First-principles data

Compound & Case & Functional & Remark & Wave number (harmonic) [cm⁻¹] & Harmonic wavenumber with deuterium substituted for hydrogen [cm⁻¹] \\
\hline
low-cristobalite SiO$_{2}$(101) (single-silanol coverage: 4.9 nm⁻²) & band of the torsion of OH bonded to Hf (the lower in wavenumber of 2 such; one mode per cell) at the reacting site after the step O-Hf(C5H5)(NMe2)(OH)* + H2O → O-Hf(C5H5)(OH)2* + HNMe2 (earlier: HfCp(NMe2)3 binds at O-H and loses NMe2 as HNMe2, then H2O replaces the grafted group's NMe2 with OH, releasing HNMe2), 1.6 nm² supercell & r2SCAN+rVV10 & such values missed their lab check in r2SCAN+rVV10; the product may have lower forms; less sure, as it couples to atoms that were held & 462 & 350 \\